Simulation summary

r2SCAN+U+rVV10 gives NiC4O4·4H2O [#15] a closest H–O contact distance of 0.97 angstrom, a closest C–O contact distance of 1.25 angstrom and a closest Ni–O contact distance of 2.03 angstrom.
r2SCAN gives Tl2CeF6 [Immm] a closest Ce–F contact distance of 2.20 angstrom and a closest Tl–F contact distance of 2.78 angstrom.
r2SCAN gives Co2CuZr5 [#140] a closest Zr–Co contact distance of 2.63 angstrom and a closest Zr–Cu contact distance of 2.76 angstrom.
r2SCAN+rVV10 gives BaGeLi2SSe3 [#8] a closest Ge–S contact distance of 2.22 angstrom, a closest Ge–Se contact distance of 2.35 angstrom, a closest Li–S contact distance of 2.52 angstrom and a closest Ba–S contact distance of 3.24 angstrom.
r2SCAN+U+rVV10 predicts that Fr2I6V [#166] has a closest V–I contact distance of 2.77 angstrom and a closest Fr–I contact distance of 4.03 angstrom.
r2SCAN+rVV10 predicts that Ga2SeTe2 [#44] has a closest Ga–Se contact distance of 2.35 angstrom and a closest Ga–Te contact distance of 2.64 angstrom.
r2SCAN+rVV10 gives Al2Mg2Se3Te2 [#164] a closest Al–Se contact distance of 2.30 angstrom, a closest Al–Te contact distance of 2.65 angstrom and a closest Mg–Se contact distance of 2.69 angstrom.
r2SCAN predicts that Au5Er2F21 [#2] has a closest Au–F contact distance of 1.90 angstrom and a closest Er–F contact distance of 2.12 angstrom.
r2SCAN+rVV10 predicts that K3CeTh2Se6 [C2/m] has a closest Th–Se contact distance of 2.96 angstrom, a closest Ce–Se contact distance of 3.02 angstrom and a closest K–Se contact distance of 3.23 angstrom.
r2SCAN+rVV10 gives BeF2H6N2 [#14] a closest N–H contact distance of 1.02 angstrom and a closest Be–F contact distance of 1.53 angstrom.
r2SCAN+rVV10 predicts that CaK2Se4Sn [#121] has a closest Sn–Se contact distance of 2.55 angstrom, a closest Ca–Se contact distance of 2.89 angstrom and a closest K–Se contact distance of 3.32 angstrom.
r2SCAN+rVV10 predicts that CsHI6 [#2] has a closest H–I contact distance of 1.91 angstrom, a first-neighbor distance r(I–I) of 2.84 angstrom and a closest Cs–I contact distance of 3.85 angstrom.
r2SCAN+rVV10 predicts that Pb2Se6SnSr3 [#12] has a closest Sn–Se contact distance of 3.06 angstrom, a closest Pb–Se contact distance of 3.08 angstrom and a closest Sr–Se contact distance of 3.09 angstrom.
r2SCAN gives CIrLa [#131] a closest Ir–C contact distance of 1.93 angstrom and a closest La–C contact distance of 2.73 angstrom.
r2SCAN+U predicts that MgTiO(BO3) [Pmc21] has a closest B–O contact distance of 1.35 angstrom, a closest Ti–O contact distance of 1.88 angstrom and a closest Mg–O contact distance of 2.03 angstrom.
r2SCAN+rVV10 predicts that Ba6FIn2N [#225] has a closest Ba–N contact distance of 2.68 angstrom, a closest Ba–F contact distance of 2.86 angstrom and a closest Ba–In contact distance of 3.92 angstrom.
r2SCAN predicts that CaMg6In2 [P4/mmm] has a first-neighbor distance r(In–In) of 2.80 angstrom, a closest Mg–In contact distance of 2.91 angstrom, a first-neighbor distance r(Mg–Mg) of 3.18 angstrom and a closest Ca–In contact distance of 3.50 angstrom.
r2SCAN+U predicts that Co6F7O5 [#1] has a closest Co–O contact distance of 1.75 angstrom and a closest Co–F contact distance of 1.88 angstrom.
r2SCAN gives MnRbS3Ti [#2] a closest Mn–S contact distance of 2.28 angstrom, a closest Ti–S contact distance of 2.47 angstrom and a closest Rb–S contact distance of 3.28 angstrom.
r2SCAN+rVV10 gives La2PaRb3Se6 [#12] a closest Pa–Se contact distance of 2.94 angstrom, a closest La–Se contact distance of 3.03 angstrom and a closest Rb–Se contact distance of 3.41 angstrom.
r2SCAN gives Ag5Mg [#38] a first-neighbor distance r(Ag–Ag) of 2.89 angstrom and a closest Mg–Ag contact distance of 2.89 angstrom.
r2SCAN+U gives CrO6SnSr2 [#123] a closest Cr–O contact distance of 1.86 angstrom, a closest Sn–O contact distance of 1.98 angstrom and a closest Sr–O contact distance of 2.69 angstrom.
r2SCAN+rVV10 gives BiBr6CsMg [#149] a closest Mg–Br contact distance of 2.68 angstrom, a closest Bi–Br contact distance of 2.86 angstrom and a closest Cs–Br contact distance of 3.56 angstrom.
r2SCAN predicts that Ni5RhSc6 [#65] has a closest Sc–Ni contact distance of 2.71 angstrom and a closest Sc–Rh contact distance of 2.75 angstrom.
r2SCAN predicts that CsO6PaPu [#74] has a closest Pu–O contact distance of 2.04 angstrom, a closest Pa–O contact distance of 2.14 angstrom and a closest Cs–O contact distance of 3.42 angstrom.
r2SCAN predicts that Sc6ZnIn3 [P21/m] has a closest Sc–Zn contact distance of 2.80 angstrom, a closest Sc–In contact distance of 2.94 angstrom and a first-neighbor distance r(Sc–Sc) of 3.10 angstrom.
r2SCAN predicts that BaSrInGa [Amm2] has a closest In–Ga contact distance of 2.92 angstrom, a closest Sr–Ga contact distance of 3.44 angstrom and a closest Ba–In contact distance of 3.54 angstrom.
r2SCAN+rVV10 predicts that BaCl8PaTl2 [#47] has a closest Pa–Cl contact distance of 2.72 angstrom, a closest Ba–Cl contact distance of 3.09 angstrom and a closest Tl–Cl contact distance of 3.09 angstrom.
r2SCAN+rVV10 predicts that Tl3U3VS8 [R-3m] has a closest V–S contact distance of 2.59 angstrom, a closest U–S contact distance of 2.72 angstrom and a closest Tl–S contact distance of 3.18 angstrom.
r2SCAN predicts that Cs2Nb3O5F7 [C2/c] has a closest Nb–O contact distance of 1.79 angstrom, a closest Nb–F contact distance of 1.93 angstrom and a closest Cs–F contact distance of 2.97 angstrom.
r2SCAN predicts that La2N5NbTa [#36] has a closest Nb–N contact distance of 1.91 angstrom, a closest Ta–N contact distance of 1.95 angstrom and a closest La–N contact distance of 2.39 angstrom.
r2SCAN+rVV10 gives FrRbSe3V [#12] a closest V–Se contact distance of 2.27 angstrom, a closest Rb–Se contact distance of 3.43 angstrom and a closest Fr–Se contact distance of 3.62 angstrom.